First-principles data

| compound | space group | system | method | result |
|---|---|---|---|---|
| Sb$_2$Te$_3$ | - | ultrathin sheet, +3% in-plane biaxial strain | PBEsol | energy relative to the unstrained structure 12.15 meV/atom; average in-plane stress σ$_{2D}$ (+ tensile, − compressive) 2.132 N/m |
| ordered Ge$_{0.5}$Si$_{0.5}$O$_2$ | C2 | biaxial ε$_∥$ = +2.4%, (001) plane | MACE-MPA-0 (machine-learned potential) | energy relative to the unstrained structure 3.859 meV/atom; average in-plane normal stress (+ tensile, − compressive) 1.507 GPa |